Calculations on Mn2Si2O7 in Cm with r2SCAN+U yield a max. atomic moment of 3.26 Bohr magnetons, a J_s of 0.00 T and an energy of the lowest non-ferromagnetic order relative to the ferromagnetic state of -5 meV per magnetic atom.

Calculations on NaRuO2F2 in I41md with r²SCAN yield a max. atomic moment of 1.19 Bohr magnetons, a J_s of 0.00 T and an energy of the lowest non-ferromagnetic order relative to the ferromagnetic state of -178 meV per magnetic atom.

Calculations on ThUSb2As2 in I4mm with r2SCAN+rVV10 yield a max. atomic moment of 2.00 Bohr magnetons and a magnitude of the spin polarization at the Fermi level of 30 %.

With r2SCAN+U, we obtain for MnO in I-43d a max. atomic moment of 4.00 Bohr magnetons, a J_s of 0.00 T and an energy of the lowest non-ferromagnetic order relative to the ferromagnetic state of -180.5 meV per magnetic atom. Experiment gives MnO (Fm-3m) an ordered moment of 4.8 μB (for Mn).

Calculations on CeTl in Cmcm with r²SCAN yield a max. atomic moment of 1.15 Bohr magnetons, a J_s of 0.00 T, a magnitude of the spin polarization at the Fermi level of 0.0 % and an energy of the lowest non-ferromagnetic order relative to the ferromagnetic state of -4 meV per magnetic atom.

With r2SCAN+U, we obtain for LiCo2(PO4)2 in C2 a max. atomic moment of 2.86 Bohr magnetons, a J_s of 0.00 T and an energy of the lowest non-ferromagnetic order relative to the ferromagnetic state of -12 meV per magnetic atom.

Calculations on KMnCrSe2 in P42/mmc with r²SCAN yield a max. atomic moment of 3.99 Bohr magnetons and a J_s of 0.00 T.

Calculations on Fe2IrO6 in P42/mnm with r²SCAN (remark: the magnetic order is undecided) yield a max. atomic moment of 3.46 Bohr magnetons, a J_s of 0.00 T, a magnitude of the spin polarization at the Fermi level of 0.0 % and an energy of the lowest non-ferromagnetic order relative to the ferromagnetic state of -2 meV per magnetic atom.

With r2SCAN+U, we obtain for Rb3CoO3Br in P-1 a max. atomic moment of 0.95 Bohr magnetons, a J_s of 0.00 T and an energy of the lowest non-ferromagnetic order relative to the ferromagnetic state of -7 meV per magnetic atom.

With r2SCAN+U, we obtain for LCO in Pna21 a max. atomic moment of 2.76 Bohr magnetons, a J_s of 0.00 T and an energy of the lowest non-ferromagnetic order relative to the ferromagnetic state of -146.6 meV per magnetic atom.

With PBE, we obtain for Ti2FeAl in P4/mmm a max. atomic moment of 1.22 Bohr magnetons, a J_s of 0.00 T, a magnitude of the spin polarization at the Fermi level of 0.0 % and an energy of the lowest non-ferromagnetic order relative to the ferromagnetic state of -1 meV per magnetic atom.

Calculations on LiMnSnO4 in Imma with r2SCAN+U yield a max. atomic moment of 3.39 Bohr magnetons, a J_s of 0.00 T and an energy of the lowest non-ferromagnetic order relative to the ferromagnetic state of -32 meV per magnetic atom.

With r2SCAN+rVV10, we obtain for KMnCrTe2 in P42/mmc a max. atomic moment of 4.13 Bohr magnetons, a J_s of 0.00 T and an energy of the lowest non-ferromagnetic order relative to the ferromagnetic state of -459 meV per magnetic atom.

Calculations on KTi2F6 in Fm-3m with r2SCAN+U yield a max. atomic moment of 1.29 Bohr magnetons, a J_s of 0.26 T and an energy of the lowest non-ferromagnetic order relative to the ferromagnetic state of 8 meV per magnetic atom.

With r²SCAN, we obtain for Cs4Cu3F10 in C2 a max. atomic moment of 0.75 Bohr magnetons, a J_s of 0.11 T and an energy of the lowest non-ferromagnetic order relative to the ferromagnetic state of 2 meV per magnetic atom.

Calculations on Li2FeI4 in P-42m with r2SCAN+rVV10 yield a max. atomic moment of 3.47 Bohr magnetons, a J_s of 0.00 T and an energy of the lowest non-ferromagnetic order relative to the ferromagnetic state of -3 meV per magnetic atom.

Calculations on Rb2AgCl4 in P4/mmm with r2SCAN+rVV10 yield a max. atomic moment of 0.35 Bohr magnetons, a J_s of 0.00 T and an energy of the lowest non-ferromagnetic order relative to the ferromagnetic state of -23 meV per magnetic atom.

With r2SCAN+rVV10, we obtain for Cs2CdPdBr6 in Fm-3m a max. atomic moment of 0.92 Bohr magnetons, a J_s of 0.00 T, a magnitude of the spin polarization at the Fermi level of 0.0 % and an energy of the lowest non-ferromagnetic order relative to the ferromagnetic state of -97.8 meV per magnetic atom.

Calculations on UAu2Bi6 in R-3m with r²SCAN yield a max. atomic moment of 2.55 Bohr magnetons, a J_s of 0.00 T, a magnitude of the spin polarization at the Fermi level of 0.0 % and an energy of the lowest non-ferromagnetic order relative to the ferromagnetic state of -21 meV per magnetic atom.

With r²SCAN, we obtain for CaReSiO5 in C2/c a max. atomic moment of 1.22 Bohr magnetons, a J_s of 0.00 T and an energy of the lowest non-ferromagnetic order relative to the ferromagnetic state of -244.5 meV per magnetic atom.

With r²SCAN, we obtain for Sr5PdCd2 in Fmmm a max. atomic moment of 0.08 Bohr magnetons, a J_s of 0.01 T, a magnitude of the spin polarization at the Fermi level of 6 % and an energy of the lowest non-ferromagnetic order relative to the ferromagnetic state of 16.4 meV per magnetic atom.

With r²SCAN, we obtain for Li10Co2O7 in I-4m2 a max. atomic moment of 2.32 Bohr magnetons, a J_s of 0.00 T and an energy of the lowest non-ferromagnetic order relative to the ferromagnetic state of -92 meV per magnetic atom.

With r2SCAN+rVV10, we obtain for CuFeSiO4 in I-4 a max. atomic moment of 3.65 Bohr magnetons, a J_s of 0.00 T and an energy of the lowest non-ferromagnetic order relative to the ferromagnetic state of -6 meV per magnetic atom.

With r²SCAN, we obtain for PaAl2 in P63/mmc (remark: the magnetic order is undecided) a max. atomic moment of 0.53 Bohr magnetons, a J_s of 0.15 T, a magnitude of the spin polarization at the Fermi level of 20 % and an energy of the lowest non-ferromagnetic order relative to the ferromagnetic state of 2 meV per magnetic atom.

With PBE, we obtain for KPdF3 in Pnma a max. atomic moment of 0.93 Bohr magnetons, a J_s of 0.00 T and an energy of the lowest non-ferromagnetic order relative to the ferromagnetic state of -91 meV per magnetic atom.

With r²SCAN, we obtain for LuZrSn in Pnma a max. atomic moment of 0.69 Bohr magnetons, a J_s of 0.23 T, a magnitude of the spin polarization at the Fermi level of 6 % and an energy of the lowest non-ferromagnetic order relative to the ferromagnetic state of 28 meV per magnetic atom.

With r²SCAN, we obtain for Mn3Cr2S6 in P-3m1 (remark: the magnetic order is undecided) a max. atomic moment of 4.28 Bohr magnetons, a J_s of 0.65 T and an energy of the lowest non-ferromagnetic order relative to the ferromagnetic state of -48 meV per magnetic atom.

Calculations on Co9H in R-3m with r²SCAN yield a max. atomic moment of 1.98 Bohr magnetons, a J_s of 1.89 T, a magnitude of the spin polarization at the Fermi level of 66 % and an energy of the lowest non-ferromagnetic order relative to the ferromagnetic state of 14 meV per magnetic atom.

Calculations on PbCuTeO4 in Cc with r2SCAN+rVV10 yield a max. atomic moment of 0.62 Bohr magnetons, a J_s of 0.00 T and an energy of the lowest non-ferromagnetic order relative to the ferromagnetic state of -17 meV per magnetic atom.

With r2SCAN+rVV10, we obtain for niobium triiodide in P63/mcm a max. atomic moment of 1.24 Bohr magnetons, a J_s of 0.13 T, a magnitude of the spin polarization at the Fermi level of 75 % and an energy of the lowest non-ferromagnetic order relative to the ferromagnetic state of 16 meV per magnetic atom.

Calculations on FrFeSn2O6 in P-1 with r²SCAN yield a max. atomic moment of 3.88 Bohr magnetons, a J_s of 0.00 T and an energy of the lowest non-ferromagnetic order relative to the ferromagnetic state of -11 meV per magnetic atom.

Calculations on GdYFe2O6 in Pmc21 with r2SCAN+U (remark: the magnetic order is undecided) yield a max. atomic moment of 6.85 Bohr magnetons.